First-principles data

Compound  Symmetry  Theory  Result
Ga₄Pt₃  C2/m  r²SCAN  mean Pt Bader volume 22.0 Å3; mean Ga Bader volume 14.9 Å3
CoMnGe  P4/nmm  r²SCAN  mean Mn Bader volume 12.3 Å3; mean Co Bader volume 11.6 Å3; mean Ge Bader volume 17.3 Å3
Sr₂RaTe₃  P3̄m1  r2SCAN+rVV10  mean Ra Bader volume 33.6 Å3; mean Sr Bader volume 21.1 Å3; mean Te Bader volume 55.1 Å3
FeCo2Ni9  P4/mmm  r²SCAN  mean Fe Bader volume 10.0 Å3; mean Co Bader volume 10.4 Å3; mean Ni Bader volume 10.9 Å3
Ag₄Y₃AsS₈  R3̄m  r²SCAN  mean Ag Bader volume 18.9 Å3; mean Y Bader volume 14.2 Å3; mean As Bader volume 16.3 Å3; mean S Bader volume 25.0 Å3
MgLaCa₂  P4mm  r²SCAN  mean Ca Bader volume 27.3 Å3; mean La Bader volume 50.0 Å3; mean Mg Bader volume 44.2 Å3
MoMgLa₂O₆  P1̄  r2SCAN+U  mean La Bader volume 18.0 Å3; mean Mg Bader volume 4.4 Å3; mean Mo Bader volume 10.1 Å3; mean O Bader volume 12.7 Å3
ZnAu₆Ca₅  Immm  r²SCAN  mean Ca Bader volume 13.6 Å3; mean Au Bader volume 30.6 Å3; mean Zn Bader volume 14.5 Å3
PaRb₅Se₅  C2/m  r2SCAN+rVV10  mean Rb Bader volume 29.5 Å3; mean Pa Bader volume 21.5 Å3; mean Se Bader volume 43.3 Å3
ZnCu₂Ni₅  I4/mmm  r²SCAN  mean Ni Bader volume 11.1 Å3; mean Cu Bader volume 10.9 Å3; mean Zn Bader volume 10.3 Å3
Zn₃FeTi₈  P4/mmm  r²SCAN  mean Ti Bader volume 13.5 Å3; mean Fe Bader volume 18.0 Å3; mean Zn Bader volume 19.3 Å3
Mn₅CrTi₂B₂  P4/mbm  r²SCAN  mean Ti Bader volume 9.7 Å3; mean Cr Bader volume 12.5 Å3; mean Mn Bader volume 12.3 Å3; mean B Bader volume 9.9 Å3
MoCl₅  P1̄  r2SCAN+U+rVV10  mean Mo Bader volume 11.5 Å3; mean Cl Bader volume 27.6 Å3
GaZn₃Pt₁₂  P4/mmm  r²SCAN  mean Pt Bader volume 16.5 Å3; mean Zn Bader volume 9.7 Å3; mean Ga Bader volume 10.2 Å3
BiPd₃Sr₂Sb₄  P4̄m2  r2SCAN+rVV10  mean Sr Bader volume 20.3 Å3; mean Pd Bader volume 23.5 Å3; mean Bi Bader volume 28.0 Å3; mean Sb Bader volume 29.2 Å3
Sr₃Tl₂Br₈  C2/m  r2SCAN+rVV10  mean Tl Bader volume 34.1 Å3; mean Sr Bader volume 19.5 Å3; mean Br Bader volume 44.1 Å3
Zn₂Pd₃Zr  P4/mmm  r²SCAN  mean Zr Bader volume 14.4 Å3; mean Pd Bader volume 18.2 Å3; mean Zn Bader volume 11.4 Å3
ZrCuCsTe₂S  Cmcm  r2SCAN+rVV10  mean Cs Bader volume 35.2 Å3; mean Cu Bader volume 13.9 Å3; mean Zr Bader volume 14.3 Å3; mean Te Bader volume 40.6 Å3; mean S Bader volume 26.1 Å3
Mo₄VSi₃  I4/mcm  r²SCAN  mean V Bader volume 10.1 Å3; mean Mo Bader volume 14.6 Å3; mean Si Bader volume 14.2 Å3
PbMgB₂O₆  R3̄  r²SCAN  mean Pb Bader volume 13.3 Å3; mean Mg Bader volume 4.7 Å3; mean B Bader volume 1.5 Å3; mean O Bader volume 13.4 Å3
SnTi₆N  R3̄m  r²SCAN  mean Ti Bader volume 14.7 Å3; mean Sn Bader volume 28.1 Å3; mean N Bader volume 12.3 Å3
V₂PdTe₆  C2/m  r2SCAN+rVV10  mean Pd Bader volume 20.3 Å3; mean V Bader volume 11.1 Å3; mean Te Bader volume 31.1 Å3
RbBr·H₂O  Pmma  r2SCAN+rVV10  mean Rb Bader volume 28.9 Å3; mean O Bader volume 21.8 Å3; mean H Bader volume 2.5 Å3; mean Br Bader volume 45.5 Å3
C₁₈H₁₈N₄O₆  P1  r2SCAN+rVV10  mean C Bader volume 9.3 Å3; mean H Bader volume 5.7 Å3; mean O Bader volume 16.4 Å3; mean N Bader volume 11.5 Å3
NpLaNa₂O₆  P2₁/c  r²SCAN  mean Na Bader volume 8.7 Å3; mean La Bader volume 19.1 Å3; mean Np Bader volume 13.2 Å3; mean O Bader volume 16.0 Å3
CoPt3  C2/m  r²SCAN  mean Co Bader volume 10.2 Å3; mean Pt Bader volume 15.9 Å3
Al₈Fe₉Y₂  R3̄m  r²SCAN  mean Y Bader volume 14.8 Å3; mean Fe Bader volume 17.7 Å3; mean Al Bader volume 11.1 Å3
Ta₃PuCs₂O₁₂  R3̄m  r2SCAN+U  mean Cs Bader volume 37.6 Å3; mean Pu Bader volume 12.9 Å3; mean Ta Bader volume 9.0 Å3; mean O Bader volume 15.0 Å3
GaCu₈Ge₂  Immm  r²SCAN  mean Cu Bader volume 12.3 Å3; mean Ga Bader volume 13.2 Å3; mean Ge Bader volume 15.1 Å3
CuBi₃O₆  P2/m  r²SCAN  mean Bi Bader volume 17.9 Å3; mean Cu Bader volume 11.8 Å3; mean O Bader volume 13.4 Å3
AlPt₆La₂  P3̄m1  r²SCAN  mean La Bader volume 18.8 Å3; mean Pt Bader volume 21.4 Å3; mean Al Bader volume 5.4 Å3
GdBi3O4Cl4  Pmm2  r2SCAN+rVV10  mean Gd Bader volume 14.8 Å3; mean Bi Bader volume 18.2 Å3; mean O Bader volume 11.8 Å3; mean Cl Bader volume 25.8 Å3